First-principles data

* gaseous Sn(NEtMe), name: (ethylmethylamido)tin: binary-encounter-Bethe (BEB) theory on Hartree-Fock orbitals with an ωB97M-V threshold (remark: not checked against measurements) total electron-impact ionization cross section at 50 eV 14.7 Å², total electron-impact ionization cross section at 70 eV 15.0 Å², total electron-impact ionization cross section at 100 eV 14.2 Å², total electron-impact ionization cross section at 200 eV 10.9 Å², total electron-impact ionization cross section at 500 eV 6.23 Å², total electron-impact ionization cross section at 1000 eV 3.74 Å²
* gaseous CH2NH2, name: aminomethyl radical: binary-encounter-Bethe (BEB) theory on Hartree-Fock orbitals with an ωB97M-V threshold (remark: not checked against measurements) total electron-impact ionization cross section at 50 eV 5.16 Å², total electron-impact ionization cross section at 70 eV 5.49 Å², total electron-impact ionization cross section at 100 eV 5.36 Å², total electron-impact ionization cross section at 200 eV 4.28 Å², total electron-impact ionization cross section at 500 eV 2.52 Å², total electron-impact ionization cross section at 1000 eV 1.53 Å²
* gaseous Au(PMe3), name: (trimethylphosphine)gold: binary-encounter-Bethe (BEB) theory on Hartree-Fock orbitals with an ωB97M-V threshold (remark: not checked against measurements; Hartree-Fock's electronic state may differ from DFT's) total electron-impact ionization cross section at 50 eV 17.7 Å², total electron-impact ionization cross section at 70 eV 18.4 Å², total electron-impact ionization cross section at 100 eV 17.8 Å², total electron-impact ionization cross section at 200 eV 14.0 Å², total electron-impact ionization cross section at 500 eV 8.25 Å², total electron-impact ionization cross section at 1000 eV 5.00 Å²
* gaseous HfCl(NMe2)2, name: chlorobis(dimethylamido)hafnium: binary-encounter-Bethe (BEB) theory on Hartree-Fock orbitals with an ωB97M-V threshold (remark: not checked against measurements; Hartree-Fock's electronic state may differ from DFT's) total electron-impact ionization cross section at 50 eV 21.7 Å², total electron-impact ionization cross section at 70 eV 22.9 Å², total electron-impact ionization cross section at 100 eV 22.2 Å², total electron-impact ionization cross section at 200 eV 17.6 Å², total electron-impact ionization cross section at 500 eV 10.3 Å², total electron-impact ionization cross section at 1000 eV 6.22 Å²
* gaseous In(OH2), name: aquaindium: binary-encounter-Bethe (BEB) theory on Hartree-Fock orbitals with an ωB97M-V threshold (remark: not checked against measurements) total electron-impact ionization cross section at 50 eV 8.05 Å², total electron-impact ionization cross section at 70 eV 8.00 Å², total electron-impact ionization cross section at 100 eV 7.51 Å², total electron-impact ionization cross section at 200 eV 5.92 Å², total electron-impact ionization cross section at 500 eV 3.58 Å², total electron-impact ionization cross section at 1000 eV 2.22 Å²
* gaseous Ru(C6H6)(cod), name: (benzene)(1,5-cyclooctadiene)ruthenium: binary-encounter-Bethe (BEB) theory on Hartree-Fock orbitals with an ωB97M-V threshold (remark: not checked against measurements; Hartree-Fock's electronic state may differ from DFT's) total electron-impact ionization cross section at 50 eV 36.9 Å², total electron-impact ionization cross section at 70 eV 38.9 Å², total electron-impact ionization cross section at 100 eV 37.8 Å², total electron-impact ionization cross section at 200 eV 30.0 Å², total electron-impact ionization cross section at 500 eV 17.6 Å², total electron-impact ionization cross section at 1000 eV 10.7 Å²
* gaseous Ni(MeCp)(allyl), name: (allyl)(methylcyclopentadienyl)nickel: binary-encounter-Bethe (BEB) theory on Hartree-Fock orbitals with an ωB97M-V threshold (remark: not checked against measurements; its ionization threshold is unsure; Hartree-Fock's electronic state may differ from DFT's) total electron-impact ionization cross section at 50 eV 20.3 Å², total electron-impact ionization cross section at 70 eV 22.0 Å², total electron-impact ionization cross section at 100 eV 22.0 Å², total electron-impact ionization cross section at 200 eV 18.4 Å², total electron-impact ionization cross section at 500 eV 11.4 Å², total electron-impact ionization cross section at 1000 eV 7.05 Å²
* gaseous W(CO)(NO), name: carbonyl(nitrosyl)tungsten: binary-encounter-Bethe (BEB) theory on Hartree-Fock orbitals with an ωB97M-V threshold (remark: not checked against measurements; Hartree-Fock's electronic state may differ from DFT's) total electron-impact ionization cross section at 50 eV 10.0 Å², total electron-impact ionization cross section at 70 eV 10.8 Å², total electron-impact ionization cross section at 100 eV 10.7 Å², total electron-impact ionization cross section at 200 eV 8.90 Å², total electron-impact ionization cross section at 500 eV 5.43 Å², total electron-impact ionization cross section at 1000 eV 3.35 Å²